At the DFT (LDA) level, Ba4Zn4P2BiSbO2 in P1 (remark: doubtful: it includes the strain energy of another functional's geometry) shows an enthalpy of formation of -1.2 eV/atom.

According to PET-OMat-S (machine-learned potential), ZnPd4Pt4 in I4/mmm has an enthalpy of formation of -0.2 eV/atom.

At the AM05 level, SnPd5 in R32 (remark: doubtful: it includes the strain energy of another functional's geometry) shows an enthalpy of formation of -0.4 eV/atom.

According to r²SCAN+D3(BJ)-ATM+SOC, a two-dimensional structure of Mo3S2Se3Te in Cm (1-layer) has an enthalpy of formation of -0.7 eV/atom.